Calculated properties

Cu monomer at an A step (square microfacet) on Hf(0001); transition-state theory on PBEsol (remark: the same calculation in r2SCAN+rVV10 missed its lab check on barriers; the prefactor is assumed, and may be tenfold off); exchange rate per path for step descent at 25 °C: 0.14 s⁻¹; exchange rate per path for step descent at 100 °C: 62 s⁻¹; exchange rate per path for step descent at 250 °C: 63000 s⁻¹; exchange rate per path for step descent at 400 °C: 3e+06 s⁻¹
baddeleyite-type hafnium dioxide, hydrogen interstitial paired with a substitutional niobium impurity at the hafnium site (Hᵢ–Nb(Hf)), net spin moment: 1 μB for charge -1, 2 μB for charge -2, metastable defect configuration for charge -1; HSE06 hybrid DFT (remark: the pair isn't bound at some charges; such barriers missed their lab check, and real ones can be far lower); classical electron capture barrier at charge -1 from the configuration coordinate diagram: 0.00 eV; electron capture barrier from Marcus theory (initial charge state -1): 0.00 eV
monoclinic zirconium oxide, substitutional magnesium impurity at the zirconium site paired with a substitutional germanium impurity at the zirconium site (Mg(Zr)–Ge(Zr)), charge -2, atom: Mg with 7 O at 2.09 to 2.65 Å, part of the defect; r2SCAN ΔSCF (remark: such values missed their lab check, which had only other elements; the frozen core may make Mg's shifts 10 to 20% too large); Mg 2p core-level binding energy shift relative to substitutional Mg on the Zr site in charge state -2: 0.24 eV; initial-state term of ΔE_B(Mg 2p) (reference: Mg on the Zr site, defect charge -2): 0.23 eV; Mg 2p XPS shift due to final-state effects (referenced to magnesium substituting for zirconium in the -2 charge state): 0.01 eV
surface reaction TaI₅(a) → TaI₄(a) + I(a) on the Si termination of TaSi₂(101̄2) in the presence of 11.8 preadsorbed Si atoms per nm², 1.53 nm² of surface per periodic cell; r2SCAN+rVV10//rev-vdW-DF2 (remark: the same calculation in rev-vdW-DF2 missed its lab check on clean surfaces' barriers; an adsorbed state may be short-lived; the saddle has no imaginary mode on a rigid slab); activation energy from the adsorbed reactant: 0.34 eV